Simulation summary

Within TPSS, RhCu<sub>2</sub>Al<sub>6</sub> (space group #12) (15 GPa) is found to have a calculated band gap of 0.00 eV.

Within MACE-MPA-0 (machine-learned potential), ScBiO3 (space group Cm) is found to have a formation energy of -2.43 eV/atom.

Hf3ZrC2N2 (space group I4/mmm) (-2.25% biaxial strain in the (001) plane) was studied in DFT (PBEsol), where its calculated band gap equals 0.00 eV.

GeAs<sub>2</sub>CSe<sub>5</sub> (space group #156) was studied in rev-vdW-DF2, where its formation energy equals 0.37 eV/atom.

Cs2PbO3 (space group Cmc21) was studied in DFT (PBEsol), where its volume equals 22.2 Å³/atom.

Measurements on unstrained TaSSe (phase not stated) find a band gap of 0 eV (a metal, no gap). TaSSe (space group #187) (in the unit cell of ReSSe) was studied in r²SCAN+rVV10, where its calculated band gap equals 0.00 eV.

Within SevenNet-0 (machine-learned potential), AgLiZnS2 (space group I-4m2) is found to have a formation energy of -0.50 eV/atom.

ZrTaW<sub>2</sub>N<sub>4</sub> (space group #166) was studied in PET-OMAD-S (machine-learned potential), where its lowest optical phonon at the zone centre (negative if imaginary) equals -96.43 cm⁻¹.